DFT results

[GGA-PBEsol] SrRuNiSi2 (I-4m2), (100) surface, 4.0 Å film: density of states within about 0.2 eV of the Fermi level = 0.753 states/eV per atom
[r²SCAN] full-Heusler PbPd2Sc: density of states within about 0.2 eV of the Fermi level = 0.457 states/eV per atom, mean Fermi velocity = 5.771 10⁵ m/s
[r²SCAN] MgHfZrZn (P4mm), (110) surface, 8.7 Å film: density of states within about 0.2 eV of the Fermi level = 0.825 states/eV per atom
[r2SCAN+SOC] trigonal hafnium tantalum nitride (HfTaN2) (P-3m1), (10-10) face, 7.7 Å film: density of states within about 0.2 eV of the Fermi level = 0.496 states/eV per atom